surface-hydroxylated m-ZrO2(-111) (4.5 OH_br/nm²), Mo atom (bonded to O and 4 Cl, and to 2 O of the surface) of intact adsorbed MoOCl4, θ = 0.75 nm⁻²; PBEsol ΔSCF on r2SCAN+rVV10 geometries (remark: not checked against measurements; a bond of the surface opens; less sure, as electrons probably drifted into a level that the hole pulls down; less sure for a transition metal in a compound); core-level Mo 3d5/2 binding-energy shift (relative to Mo bonded to O and 4 Cl in gaseous MoOCl4): -2.52 eV
hydroxyl-terminated wurtzite ZnO(0001) with bridging OH at a surface density of 5.6 nm⁻², Mo atom (bonded to 6 F, and to O of the surface) of intact adsorbed MoF6, θ = 0.92 nm⁻²; HSE06 ΔSCF on r2SCAN+rVV10 geometries (remark: not checked against measurements; the slab has an unscreened polarization field; partly dissociated, with a bond stretched by over 18%; a bond of the surface opens; less sure, as electrons probably drifted into a level that the hole pulls down; less sure for a transition metal in a compound); core-level Mo 3d5/2 binding-energy shift (relative to Mo bonded to 6 F in gaseous MoF6): -6.87 eV
bare Ni(111) slab, Mo atom (in Cl4Mo; bonded to 4 Cl, and to 3 Ni of the surface) of the adsorbed product of the step MoCl5 → MoCl4* + Cl*, θ = 1.20 nm⁻²; RPBE ΔSCF on r2SCAN+rVV10 geometries (remark: not checked against measurements; the product may have lower forms; about the mean of a spin-split line; less sure for a transition metal in a compound); core-level Mo 3d5/2 binding-energy shift (relative to Mo bonded to 6 C in gaseous hexacarbonylmolybdenum, after adding the adsorbate-free surface's work function): -1.82 eV
surface-hydroxylated m-HfO2(001) (7.6 OH_br/nm²), Mo atom (bonded to 6 F, and to O of the surface) of intact adsorbed MoF6, θ = 0.95 nm⁻²; r2SCAN ΔSCF on r2SCAN+rVV10 geometries (remark: not checked against measurements; at best metastable, as a reacted form is lower; less sure, as electrons probably drifted into a level that the hole pulls down; less sure for a transition metal in a compound); core-level Mo 3d5/2 binding-energy shift (relative to Mo bonded to 6 F in gaseous MoF6): -3.80 eV; final-state (screening) part of the Mo 3d5/2 shift (relative to Mo bonded to 6 F in gaseous MoF6): -2.32 eV
(2×2) phase of fcc-site O on Ir(111) at 1/4 ML coverage, Mo atom (bonded to 5 Cl, and to O of the surface) of intact adsorbed MoCl5, θ = 0.98 nm⁻²; PBEsol ΔSCF on r2SCAN+rVV10 geometries (remark: not checked against measurements; may be in another magnetic state; at best metastable, as a reacted form is lower; a bond of the surface opens; less sure for a transition metal in a compound); core-level Mo 3d5/2 binding-energy shift (relative to Mo bonded to 6 C in gaseous hexacarbonylmolybdenum, after adding the adsorbate-free surface's work function): 0.37 eV
bare Co(0001) slab, Mo atom (in Cl2Mo; bonded to 2 Cl, and to 4 Co of the surface) of the adsorbed product of the step MoCl3* → MoCl2* + Cl* (earlier: MoCl5 dissociates at its bond to Cl, then the fragment gives Cl to the face), θ = 1.19 nm⁻²; PBEsol ΔSCF on r2SCAN+rVV10 geometries (remark: not checked against measurements; the product may have lower forms; about the mean of a spin-split line; less sure for a transition metal in a compound); core-level Mo 3d5/2 binding-energy shift (relative to Mo bonded to 6 C in gaseous hexacarbonylmolybdenum, after adding the adsorbate-free surface's work function): -1.57 eV
pristine β-Si3N4(0001), Mo atom (bonded to 6 C, and to Si of the surface) of intact adsorbed Mo(CO)6, θ = 0.67 nm⁻²; r2SCAN ΔSCF on r2SCAN+rVV10 geometries (remark: not checked against measurements; the surface is metastable, as it has a lower form; at best metastable, as a reacted form is lower; less sure for a transition metal in a compound); core-level Mo 3d5/2 binding-energy shift (relative to Mo bonded to 6 C in gaseous hexacarbonylmolybdenum): -0.65 eV; initial-state part of the Mo 3d5/2 shift (relative to Mo bonded to 6 C in gaseous hexacarbonylmolybdenum): 0.58 eV; final-state (screening) part of the Mo 3d5/2 shift (relative to Mo bonded to 6 C in gaseous hexacarbonylmolybdenum): -1.23 eV
bare Pd(111) slab, Mo atom (in C5MoO5; bonded to 4 C and O, and to 2 Pd of the surface) of reacted Mo(CO)6 (split into C5MoO5 (on Pd) and CO (on Pd)), θ = 0.95 nm⁻²; RPBE ΔSCF on r2SCAN+rVV10 geometries (remark: not checked against measurements; other products may be lower; less sure for a transition metal in a compound); core-level Mo 3d5/2 binding-energy shift (relative to Mo bonded to 6 C in gaseous hexacarbonylmolybdenum, after adding the adsorbate-free surface's work function): -1.98 eV
bare Ru(0001) slab, Mo atom (bonded to 4 N, and to Ru of the surface) of intact adsorbed Mo(NtBu)2(NMe2)2, θ = 0.63 nm⁻²; RPBE ΔSCF on r2SCAN+rVV10 geometries (remark: not checked against measurements; partly dissociated, with a bond stretched by over 18%; less sure for a transition metal in a compound); core-level Mo 3d5/2 binding-energy shift (relative to Mo bonded to 4 N in gaseous Mo(NtBu)2(NMe2)2, after adding the adsorbate-free surface's work function): -1.31 eV
clean (111) facet of bixbyite-structured In2O3, Mo atom (bonded to 6 F, and to O of the surface) of intact adsorbed MoF6, θ = 0.56 nm⁻²; r2SCAN ΔSCF on r2SCAN+rVV10 geometries (remark: not checked against measurements; partly dissociated, with a bond stretched by over 18%; at best metastable, as a reacted form is lower; a bond of the surface opens; less sure, as electrons probably drifted into a level that the hole pulls down; less sure for a transition metal in a compound); core-level Mo 3d5/2 binding-energy shift (relative to Mo bonded to 6 F in gaseous MoF6): -4.57 eV; final-state (screening) part of the Mo 3d5/2 shift (relative to Mo bonded to 6 F in gaseous MoF6): -2.35 eV
bare Au(111) slab, Mo atom (in Cl4Mo; bonded to 4 Cl, and to 2 Au of the surface) of the adsorbed product of the step MoCl5 → MoCl4* + Cl*, θ = 0.86 nm⁻²; r2SCAN ΔSCF on r2SCAN+rVV10 geometries (remark: not checked against measurements; the real surface's full reconstruction is left out; the product may have lower forms; about the mean of a spin-split line; less sure for a transition metal in a compound); core-level Mo 3d5/2 binding-energy shift (relative to Mo bonded to 6 C in gaseous hexacarbonylmolybdenum, after adding the adsorbate-free surface's work function): -1.22 eV; initial-state part of the Mo 3d5/2 shift (relative to Mo bonded to 6 C in gaseous hexacarbonylmolybdenum, after adding the adsorbate-free surface's work function): 1.64 eV; final-state (screening) part of the Mo 3d5/2 shift (relative to Mo bonded to 6 C in gaseous hexacarbonylmolybdenum, after adding the adsorbate-free surface's work function): -2.86 eV
bare Ag(111) slab, Mo atom (in ClMoO2; bonded to 2 O and Cl, and to Ag of the surface) of the adsorbed product of the step MoO2Cl2 → MoO2Cl* + Cl*, θ = 0.87 nm⁻²; RPBE ΔSCF on r2SCAN+rVV10 geometries (remark: not checked against measurements; the product may have lower forms; less sure for a transition metal in a compound); core-level Mo 3d5/2 binding-energy shift (relative to Mo bonded to 2 O and 2 Cl in gaseous MoO2Cl2, after adding the adsorbate-free surface's work function): -5.39 eV